First-principles data

Task: estimate the B3LYP-D4/C-PCM result for the first transition state in the aqueous cleavage of the Si-O bond of Si(OH)F2-OH by HF with H3O⁺ (3 further explicit waters, etchant at 1 mol/L, its parts already together, associative path; at this point: Si-F forms).
Answer: d(Si–O) for the bond to the leaving group 1.615 Å, abs(ν_imag) 117 cm⁻¹, length of the forming Si–F bond 2.395 Å and angle between the forming bond and the leaving-group bond 78 deg

Task: estimate the B3LYP-D4/C-PCM result for the intermediate in the aqueous cleavage of the Si-O bond of Si(OH)2-O in the ring Si(OH)2O(SiH2O)2 (a cluster model of strained SiO2) by HF (3 further explicit waters, etchant at 1 mol/L, associative path; at this point: adduct).
Answer: d(Si–O) for the bond to the leaving group 1.794 Å, internuclear separation R(Si–F) of the new bond 1.733 Å and bond angle between the newly attached and departing groups 176 deg

Task: estimate the B3LYP-D4/C-PCM result for the first transition state in the aqueous cleavage of the Si-O bond of Si(OH)3-OCH3 (a cluster model of deposited SiO2) by acid hydrolysis with H3O⁺ (3 further explicit waters, etchant at 1 mol/L, associative path; at this point: Si-O forms and H transfer).
Answer: d(Si–O) for the bond to the leaving group 1.755 Å, abs(ν_imag) 435 cm⁻¹, length of the forming Si–O bond 2.083 Å and angle between the forming bond and the leaving-group bond 177 deg

Task: estimate the B3LYP-D4/C-PCM result for the second intermediate in the aqueous cleavage of the Si-O bond of SiF3-OSiF3 (a cluster model of SiO2) by HF with H3O⁺ (3 further explicit waters, etchant at 1 mol/L, its parts already together, associative path; at this point: adduct).
Answer: d(Si–O) for the bond to the leaving group 1.734 Å

Q: What does B3LYP-D4/C-PCM give for the third transition state in the aqueous cleavage of the Si-O bond of Si(OH)2F-OSiH3 (a cluster model of SiO2) by HF with HCl (3 further explicit waters, etchant at 1 mol/L, its parts already together, associative path; at this point: Si-O breaks)?
A: The d(Si–O) for the bond to the leaving group is 2.221 Å and the abs(ν_imag) is 151 cm⁻¹.

Q: What does B3LYP-D4/C-PCM give for the second transition state in the aqueous cleavage of the Si-O bond of Si(OH)3-OSi(OH)3 (a cluster model of SiO2) by HCl (3 further explicit waters, etchant at 1 mol/L, its parts already together, associative path; at this point: Si-O breaks)?
A: The d(Si–O) for the bond to the leaving group is 2.134 Å and the abs(ν_imag) is 83 cm⁻¹.

Q: What does B3LYP-D4/C-PCM give for the intermediate in the aqueous cleavage of the Si-O bond of Si(OSiH3)(OH)2-OH (a cluster model of SiO2) by F⁻ (3 further explicit waters, etchant at 1 mol/L, associative path; at this point: adduct)?
A: The d(Si–O) for the bond to the leaving group is 1.681 Å, the internuclear separation R(Si–F) of the new bond is 1.766 Å and the bond angle between the newly attached and departing groups is 89 deg.

Q: What does B3LYP-D4/C-PCM give for the second transition state in the aqueous cleavage of the Si-O bond of Si(OH)3-OSi(OH)3 (a cluster model of SiO2) by water (helped by ethylenediamine) (3 further explicit waters, etchant at 1 mol/L, associative path; at this point: Si-O breaks)?
A: The d(Si–O) for the bond to the leaving group is 2.207 Å and the abs(ν_imag) is 150 cm⁻¹.

Task: estimate the ωB97X-D3(BJ) result for the gas-phase reaction Si(OCH3)3(CH2CH2CH3) + cyclo[OSiH2OSiH2OSiH2OSiH2] → Si(OCH3)2(CH2CH2CH3)(OSiH2OSiH2OSiH2OSiH2OCH3) (second reactant: a molecular model of a siloxane ring of four Si; surface modeled: silica).
Answer: Si···O separation in the product after cleavage of this bond 5.54 Å, Mayer bond order of the broken Si-O bond in the product 0.00, Si-O distance (shorter new bond in the product) 1.62 Å, Si-O Mayer bond order (shorter new bond in the product) 1.13, Si-O distance (longer new bond in the product) 1.64 Å and Si-O Mayer bond order (longer new bond in the product) 1.18

Task: estimate the B3LYP-D4/C-PCM result for the second transition state in the aqueous cleavage of the Si-O bond of Si(CH3)(OH)2-OSiH3 (a cluster model of a low-k organosilicate) by HCl (3 further explicit waters, etchant at 1 mol/L, its parts already together, associative path; at this point: Si-O breaks).
Answer: d(Si–O) for the bond to the leaving group 2.247 Å and abs(ν_imag) 131 cm⁻¹

Q: What does B3LYP-D4/C-PCM give for the first transition state in the aqueous cleavage of the Si-O bond of Si(CH3)(OH)2-OSiH3 (a cluster model of a low-k organosilicate) by H2SO4 (3 further explicit waters, etchant at 1 mol/L, its parts already together, associative path; at this point: Si-O forms and H transfer)?
A: The d(Si–O) for the bond to the leaving group is 1.654 Å, the abs(ν_imag) is 79 cm⁻¹, the length of the forming Si–O bond is 2.132 Å and the angle between the forming bond and the leaving-group bond is 86 deg.

Q: What does B3LYP-D4/C-PCM give for the second transition state in the aqueous cleavage of the Si-O bond of Si(OH)F2-OSiH3 (a cluster model of SiO2) by water (helped by H2PO4⁻) (3 further explicit waters, etchant at 1 mol/L, associative path; at this point: H transfer)?
A: The d(Si–O) for the bond to the leaving group is 1.671 Å and the abs(ν_imag) is 616 cm⁻¹.

Task: estimate the B3LYP-D4/C-PCM result for the second transition state for Si–O bond cleavage in the SiO2 cluster model Si(OSiH3)F2-OSiH3 by HF and H3O⁺ in aqueous solution (3 further explicit waters, etchant at 1 mol/L, its parts already together, associative path; at this point: H transfer).
Answer: d(Si–O) for the bond to the leaving group 1.796 Å and abs(ν_imag) 478 cm⁻¹

Q: What does B3LYP-D4/C-PCM give for the INT2 structure on the aqueous-phase pathway for Si–O scission of Si(OSiH3)F2-OSiH3 (a molecular model of SiO2) by the HF2⁻ anion (3 further explicit waters, etchant at 1 mol/L, associative path; at this point: adduct)?
A: The d(Si–O) for the bond to the leaving group is 1.742 Å.

Task: estimate the B3LYP-D4/C-PCM result for the second intermediate in the aqueous cleavage of the Si-O bond of Si(OPO(OH)2)(OSiH3)2-OSiH3 (a cluster model of SiO2) by water (3 further explicit waters, in pure water, associative path; at this point: adduct).
Answer: d(Si–O) for the bond to the leaving group 1.687 Å

Task: estimate the B3LYP-D4/C-PCM result for the second intermediate in the aqueous cleavage of the Si-O bond of Si(CH2NH2)(OH)2-OSiH3 (a cluster model of a low-k film or a silane's monolayer) by HF with H3O⁺ (3 further explicit waters, etchant at 1 mol/L, its parts already together, associative path; at this point: adduct).
Answer: d(Si–O) for the bond to the leaving group 2.006 Å, internuclear separation R(Si–F) of the new bond 1.689 Å and bond angle between the newly attached and departing groups 176 deg

Q: What does B3LYP-D4/C-PCM give for the first transition state in the aqueous cleavage of the Si-O bond of Si(OSiH3)3-OH (a cluster model of SiO2) by NH2OH (by its O) (3 further explicit waters, etchant at 1 mol/L, associative path; at this point: Si-O forms)?
A: The d(Si–O) for the bond to the leaving group is 1.620 Å, the abs(ν_imag) is 99 cm⁻¹, the length of the forming Si–O bond is 2.446 Å and the angle between the forming bond and the leaving-group bond is 82 deg.

Task: estimate the B3LYP-D4/C-PCM result for the third intermediate in the aqueous cleavage of the Si-O bond of SiF3-OSi(OH)3 (a cluster model of SiO2) by water (helped by NH4⁺) (3 further explicit waters, etchant at 1 mol/L, associative path; at this point: adduct).
Answer: d(Si–O) for the bond to the leaving group 1.857 Å

Q: What does ωB97X-D3(BJ) give for the transition state of the gas-phase ligand exchange Ir(acac)(CO)2 + SiCl4 → IrCl(CO)2 + SiCl3OC(CH3)(CHC(CH3)(O)) (singlet path, step 2 of 2; acac: acetylacetonate)?
A: The distance between the Si and O atoms that become bonded in the reaction is 1.78 Å and the MBO of the Si–O bond that forms in the reaction is 1.42.

Q: What does B3LYP-D4/C-PCM give for the third transition state in the aqueous cleavage of the Si-O bond of Si(OSi(OH)3)(OH)2-OSi(OH)3 (a cluster model of SiO2) by water (3 further explicit waters, in pure water, associative path; at this point: Si-O breaks) (remark: a structure keeps a stray imaginary mode)?
A: The d(Si–O) for the bond to the leaving group is 2.187 Å and the abs(ν_imag) is 87 cm⁻¹.

Q: What does B3LYP-D4/C-PCM give for the first transition state in the aqueous cleavage of the Si-O bond of Si(OSiH3)2F-OSiH3 (a cluster model of SiO2) by HF with HCl (3 further explicit waters, etchant at 1 mol/L, its parts already together, associative path; at this point: Si-F forms and H transfer)?
A: The d(Si–O) for the bond to the leaving group is 1.620 Å, the abs(ν_imag) is 184 cm⁻¹, the length of the forming Si–F bond is 2.148 Å and the angle between the forming bond and the leaving-group bond is 82 deg.

Q: What does B3LYP-D4/C-PCM give for the first transition state in the aqueous cleavage of the Si-O bond of Si(NH2)3-OSiH3 (a cluster model of silicon oxynitride) by acid hydrolysis with H3O⁺ (3 further explicit waters, etchant at 1 mol/L, associative path; at this point: Si-O forms)?
A: The d(Si–O) for the bond to the leaving group is 1.621 Å, the abs(ν_imag) is 62 cm⁻¹, the length of the forming Si–O bond is 2.718 Å and the angle between the forming bond and the leaving-group bond is 81 deg.

Q: What does ωB97X-D3(BJ) give for the transition state of the gas-phase silylation Rh(hfac)(CO)2 + Si2H6 → Rh(SiH3)(CO)2 + SiH3OC(CF3)(CHC(CF3)(O)) (singlet path, step 2 of 2; hfac: hexafluoroacetylacetonate)?
A: The distance between the Si and O atoms that become bonded in the reaction is 2.05 Å and the MBO of the Si–O bond that forms in the reaction is 0.46.

Q: What does B3LYP-D4/C-PCM give for the first transition state in the aqueous cleavage of the Si-O bond of Si(OH)-O at a corner of the cube Si8O12, whose other corners bear H (a cluster model of SiO2) by F⁻ (3 further explicit waters, etchant at 1 mol/L, associative path; at this point: Si-F forms)?
A: The d(Si–O) for the bond to the leaving group is 1.676 Å, the abs(ν_imag) is 82 cm⁻¹, the length of the forming Si–F bond is 2.748 Å and the angle between the forming bond and the leaving-group bond is 177 deg.

Task: estimate the B3LYP-D4/C-PCM result for the fourth transition state in the aqueous cleavage of the Si-O bond of SiF3-OSi(OH)3 (a cluster model of SiO2) by water (helped by HF) (3 further explicit waters, etchant at 1 mol/L, associative path; at this point: Si-O breaks).
Answer: d(Si–O) for the bond to the leaving group 2.195 Å and abs(ν_imag) 116 cm⁻¹

Q: What does B3LYP-D4/C-PCM give for the second transition state in the aqueous cleavage of the Si-O bond of Si(OSiH3)(OH)2-OSiH3 (a cluster model of SiO2) by HF (6 further explicit waters, etchant at 1 mol/L, associative path; at this point: 2 H transfers)?
A: The d(Si–O) for the bond to the leaving group is 1.867 Å and the abs(ν_imag) is 581 cm⁻¹.

Task: estimate the B3LYP-D4/C-PCM result for the first transition state in the aqueous cleavage of the Si-O bond of Si(OH)3-OTi(OH)3 (a cluster model of a silicate of Ti) by HF with H3O⁺ (3 further explicit waters, etchant at 1 mol/L, its parts already together, associative path; at this point: Si-F forms).
Answer: d(Si–O) for the bond to the leaving group 1.642 Å, abs(ν_imag) 198 cm⁻¹, length of the forming Si–F bond 2.258 Å and angle between the forming bond and the leaving-group bond 82 deg

Task: estimate the B3LYP-D4/C-PCM result for the first transition state in the aqueous cleavage of the Si-O bond of Si(CH3)(OH)2-OSiH3 (a cluster model of a low-k organosilicate) by NH2OH (by its O) (3 further explicit waters, etchant at 1 mol/L, associative path; at this point: Si-O forms).
Answer: d(Si–O) for the bond to the leaving group 1.697 Å, abs(ν_imag) 77 cm⁻¹, length of the forming Si–O bond 2.244 Å and angle between the forming bond and the leaving-group bond 175 deg

Task: estimate the B3LYP-D4/C-PCM result for the second transition state for Si–O bond cleavage in the SiO2 cluster model Si(OH)3-OSi(OH)3 by HF and H3O⁺ in aqueous solution (3 further explicit waters, etchant at 1 mol/L, its parts already together, associative path; at this point: 2 H transfers).
Answer: d(Si–O) for the bond to the leaving group 1.673 Å and abs(ν_imag) 542 cm⁻¹

Q: What does B3LYP-D4/C-PCM give for the second transition state in the aqueous cleavage of the Si-O bond of Si(CH2NH2)(OH)2-OSiH3 (a cluster model of a low-k film or a silane's monolayer) by water (helped by H3PO4) (3 further explicit waters, etchant at 1 mol/L, associative path; at this point: H transfer)?
A: The d(Si–O) for the bond to the leaving group is 1.785 Å and the abs(ν_imag) is 614 cm⁻¹.

Q: What does B3LYP-D4/C-PCM give for the first intermediate in the cleavage of the Si–O bond of the SiO2 cluster model SiF3-OSi(OSiH3)3 by HF2⁻ in water (3 further explicit waters, etchant at 1 mol/L, associative path; at this point: adduct)?
A: The d(Si–O) for the bond to the leaving group is 1.654 Å.

Q: What does B3LYP-D4/C-PCM give for the third transition state in the aqueous cleavage of the Si-O bond of Si(OH)3-OTi(OH)3 (a cluster model of a silicate of Ti) by water (helped by H3PO4) (3 further explicit waters, etchant at 1 mol/L, associative path; at this point: Si-O breaks and H transfer)?
A: The d(Si–O) for the bond to the leaving group is 1.926 Å and the abs(ν_imag) is 593 cm⁻¹.